Computed values

Compound  Method  Remark  Result  measured
CuGaTe₂(110) on InGaAs₂(112) [zincblende (110)], coincidence cell 2  r2SCAN+rVV10 with dielectric-dependent hybrid r2SCAN band edges  not checked against measurements  valence-band edge of CuGaTe₂ above that of InGaAs₂ 0.25 eV; conduction-band edge of CuGaTe₂ above that of InGaAs₂ 0.79 eV  -
Dy₂O₃(110) on InP(110)  r2SCAN+rVV10 with HSE06 band edges  4f levels left out  valence-band edge of Dy₂O₃ above that of InP -1.91 eV; conduction-band edge of Dy₂O₃ above that of InP 2.20 eV  -
Ca₃PN(100) on SrCaGe(100)  r2SCAN+rVV10 with HSE06 band edges  -  valence-band edge of Ca₃PN above that of SrCaGe -0.72 eV; conduction-band edge of Ca₃PN above that of SrCaGe 0.04 eV  -
triclinic HfZrO₄(101) [baddeleyite (-101)] on AlInN₂(110) [wurtzite (10-10)]  r2SCAN+rVV10 with HSE06 band edges  -  valence-band edge of HfZrO₄ above that of AlInN₂ -1.29 eV; conduction-band edge of HfZrO₄ above that of AlInN₂ 1.56 eV  -
monoclinic Al₂O₃(100) on Sr₂NI(0001)  r2SCAN+rVV10 with HSE06 band edges  -  valence-band edge of Al₂O₃ above that of Sr₂NI -1.80 eV; conduction-band edge of Al₂O₃ above that of Sr₂NI 2.04 eV  -
BaS₃(100) on AlNbO₄(001)  r2SCAN+rVV10 with HSE06 band edges  -  valence-band edge of BaS₃ above that of AlNbO₄ 2.91 eV; conduction-band edge of BaS₃ above that of AlNbO₄ 0.24 eV  -
CaZrO₃(001) on cubic CdS(110)  r2SCAN+rVV10 with HSE06 band edges  -  valence-band edge of CaZrO₃ above that of CdS -1.35 eV; conduction-band edge of CaZrO₃ above that of CdS 2.17 eV  -
R3m GeTe(11-20) on P42/mnm MgF2(110)  r2SCAN+rVV10 with HSE06 band edges  -  valence-band edge of GeTe above that of MgF₂ 6.39 eV; conduction-band edge of GeTe above that of MgF₂ -2.54 eV  -
I-42d SiO2(100) on Pnma ThSe2(101)  r2SCAN+rVV10 with HSE06 band edges  -  valence-band edge of SiO₂ above that of ThSe₂ -4.24 eV; conduction-band edge of SiO₂ above that of ThSe₂ 2.53 eV  -
SrTiO₃(110) on LiO(112̄0)  r2SCAN+rVV10 with HSE06 band edges  -  valence-band edge of SrTiO₃ above that of LiO 0.15 eV; conduction-band edge of SrTiO₃ above that of LiO -0.88 eV  -
Pca21 ZrO2(110) on F-43m CuCl(110)  r2SCAN+rVV10 with HSE06 band edges  -  valence-band edge of ZrO₂ above that of CuCl -2.28 eV; conduction-band edge of ZrO₂ above that of CuCl 0.86 eV  -
BP(110) on NiF₂(100)  r2SCAN+rVV10 with HSE06 band edges  -  valence-band edge of BP above that of NiF₂ 3.37 eV; conduction-band edge of BP above that of NiF₂ -0.67 eV  -
SiC(111)B (F4̄3m) on cubic GaN(111)A, coincidence cell 3  hybrid DFT (HSE06)  not checked against measurements  valence-band edge of SiC above that of GaN 0.12 eV; conduction-band edge of SiC above that of GaN -0.68 eV  the interface of SiC with GaN: valence band offset = 1.02 eV (in size, on 6H-SiC, type-II), conduction band offset = 0.62 eV (in size, on 6H-SiC, type-II)
As₂Te₃(001) on ZnF₂(100)  r2SCAN+rVV10 with HSE06 band edges  -  valence-band edge of As₂Te₃ above that of ZnF₂ 5.21 eV; conduction-band edge of As₂Te₃ above that of ZnF₂ -0.28 eV  -
TiO₂(110) (P4₂/mnm) on InP(110)  r2SCAN+rVV10 with HSE06 band edges  -  valence-band edge of TiO₂ above that of InP -1.67 eV; conduction-band edge of TiO₂ above that of InP 0.32 eV  -
SrSe(100) on B₄C(010)  r2SCAN+rVV10 with HSE06 band edges  -  valence-band edge of SrSe above that of B₄C -0.38 eV; conduction-band edge of SrSe above that of B₄C -1.22 eV  -
Ge₃N₄(101̄0) on TiS₃(001)  r2SCAN+rVV10 with HSE06 band edges  -  valence-band edge of Ge₃N₄ above that of TiS₃ -0.03 eV; conduction-band edge of Ge₃N₄ above that of TiS₃ 2.70 eV  -
P-3m1 La2O2S(0001) on Fm-3m PbTe(111)  r2SCAN+rVV10 with HSE06 band edges  -  valence-band edge of La₂O₂S above that of PbTe -1.79 eV  -
AlO₂H(100) on GeSe(100)  r2SCAN+rVV10 with HSE06 band edges  -  valence-band edge of AlO₂H above that of GeSe -3.03 eV; conduction-band edge of AlO₂H above that of GeSe 3.49 eV  -
LiO(101̄0) on tetragonal PbTiO₃(210)  r2SCAN+rVV10 with HSE06 band edges  -  valence-band edge of LiO above that of PbTiO₃ -1.03 eV; conduction-band edge of LiO above that of PbTiO₃ 0.47 eV  -
InGaSb₂(112) [zincblende (110)] on CdZnTe₂(112) [zincblende (110)], coincidence cell 2  hybrid DFT (HSE06)  not checked against measurements  valence-band edge of InGaSb₂ above that of CdZnTe₂ 0.79 eV; conduction-band edge of InGaSb₂ above that of CdZnTe₂ -0.63 eV  -
SiO₂(100) (I4̄2d) on CdSnAs₂(110)  r2SCAN+rVV10 with HSE06 band edges  -  valence-band edge of SiO₂ above that of CdSnAs₂ -3.85 eV; conduction-band edge of SiO₂ above that of CdSnAs₂ 3.79 eV  -
MgF₂(100) on PrN(100)  r2SCAN+rVV10 with HSE06 band edges  4f levels left out  valence-band edge of MgF₂ above that of PrN -7.77 eV; conduction-band edge of MgF₂ above that of PrN 1.45 eV  -
InAs(110) on SrGd₂O₄(001)  r2SCAN+rVV10 with HSE06 band edges  4f levels left out  valence-band edge of InAs above that of SrGd₂O₄ 2.32 eV; conduction-band edge of InAs above that of SrGd₂O₄ -2.48 eV  -
cubic CdS(110) on AlInAs₂(112) [zincblende (110)], coincidence cell 2  r2SCAN+rVV10 with dielectric-dependent hybrid r2SCAN band edges  not checked against measurements  valence-band edge of CdS above that of AlInAs₂ -1.47 eV; conduction-band edge of CdS above that of AlInAs₂ -0.46 eV  -
Pb₂ZrTiO₆(110) [perovskite (100)] on MgAl₂O₄(100)  r2SCAN+rVV10 with HSE06 band edges  -  valence-band edge of Pb₂ZrTiO₆ above that of MgAl₂O₄ 0.81 eV  -
CoO(100) on Al₄CO₄(010)  r2SCAN+rVV10 with HSE06 band edges  -  valence-band edge of CoO above that of Al₄CO₄ 2.56 eV; conduction-band edge of CoO above that of Al₄CO₄ 0.96 eV  -
AlInP₂(112) [zincblende (110)] on MgGeAs₂(110)  r2SCAN+rVV10  not checked against measurements  valence-band edge of AlInP₂ above that of MgGeAs₂ -0.27 eV; conduction-band edge of AlInP₂ above that of MgGeAs₂ 0.31 eV  -
Fm-3m CaTe(100) on F-43m ZnTe(110)  r2SCAN+rVV10 with HSE06 band edges  -  valence-band edge of CaTe above that of ZnTe -0.01 eV; conduction-band edge of CaTe above that of ZnTe -0.02 eV  -
AlGaN₂(010) [wurtzite (10-10)] on YPO₄(110)  r2SCAN+rVV10 with HSE06 band edges  -  valence-band edge of AlGaN₂ above that of YPO₄ 2.24 eV; conduction-band edge of AlGaN₂ above that of YPO₄ -1.24 eV  -
MgMoN₂(0001) on Zr₃GeO₈(101)  r2SCAN+rVV10 with HSE06 band edges  -  valence-band edge of MgMoN₂ above that of Zr₃GeO₈ 4.42 eV; conduction-band edge of MgMoN₂ above that of Zr₃GeO₈ -0.02 eV  -
Pbcn MgNb2O6(010) on Pnma GdAlO3(100)  r2SCAN+rVV10 with HSE06 band edges  4f levels left out  valence-band edge of MgNb₂O₆ above that of GdAlO₃ -1.15 eV; conduction-band edge of MgNb₂O₆ above that of GdAlO₃ -2.80 eV  -